Calculated properties

| Crystal | Space group | Method | Result |
|---|---|---|---|
| Ni3Sc | #221 | DFT-r2SCAN | site-resolved magnetic moment (Sc) -0.09 Bohr magnetons; site-resolved magnetic moment (Ni) 0.30 Bohr magnetons |
| K2Te6TiU2 | #12 | r²SCAN+rVV10 | site-resolved magnetic moment (U) 2.45 Bohr magnetons; site-resolved magnetic moment (Ti) 0.94 Bohr magnetons |
| GdHf4La3O14 | #166 | DFT-r2SCAN | site-resolved magnetic moment (Gd) 6.84 Bohr magnetons |
| Ag2CuF8La | #2 | DFT-r2SCAN | site-resolved magnetic moment (Ag) -0.30 Bohr magnetons; site-resolved magnetic moment (Cu) 0.70 Bohr magnetons |
| C8H12CuN6O4 | #2 | r²SCAN+rVV10 | site-resolved magnetic moment (Cu) 0.61 Bohr magnetons |
| Ba2CaCuGa2F14 | C2/c | r²SCAN+U | site-resolved magnetic moment (Cu) 0.81 Bohr magnetons |
| CaEu(CN2)Br2 | Cm | DFT-r2SCAN | site-resolved magnetic moment (Eu) 6.78 Bohr magnetons |
| Sc6Co5Ni | Cmmm | DFT-r2SCAN | site-resolved magnetic moment (Ni) 0.45 Bohr magnetons |
| Ba2VS4 | P21/m | r²SCAN+rVV10 | site-resolved magnetic moment (V) 0.85 Bohr magnetons |
| AlCrIrMn | #216 | DFT-r2SCAN | site-resolved magnetic moment (Cr) -2.80 Bohr magnetons; site-resolved magnetic moment (Mn) 3.67 Bohr magnetons; site-resolved magnetic moment (Ir) 0.26 Bohr magnetons |
| CeLi3Np2Se6 | #12 | DFT-r2SCAN | site-resolved magnetic moment (Ce) 1.05 Bohr magnetons; site-resolved magnetic moment (Np) 3.73 Bohr magnetons |
| Br10NaPu4 | #87 | r²SCAN+rVV10 | site-resolved magnetic moment (Pu) 5.45 Bohr magnetons |
| CuGdRu | #74 | DFT-r2SCAN | site-resolved magnetic moment (Gd) 7.15 Bohr magnetons; site-resolved magnetic moment (Ru) -0.27 Bohr magnetons |
| InMg2MoO6 | #1 | r²SCAN+U | site-resolved magnetic moment (Mo) 0.50 Bohr magnetons |
| CuF12V2 | #2 | r²SCAN+rVV10 | site-resolved magnetic moment (Cu) 0.78 Bohr magnetons |
| Cs2O6PuRb3 | #12 | r²SCAN+U | site-resolved magnetic moment (Pu) 1.31 Bohr magnetons |